First-principles data

## amorphous Si45Mg29Al17B9 oxynitride with 25% N
r2SCAN+rVV10 results
remark: a learned potential made the glass
mean bond length: 1.814 Å
formation energy: -2.48 eV/atom

## GeSbSe glass (atomic ratio Ge:Sb:Se = 20:14:66)
r2SCAN with HSE06's shift results
remark: a learned potential made the glass; this method failed a lab check: Tauc gap, between like materials
calculated Tauc gap: 1.68 eV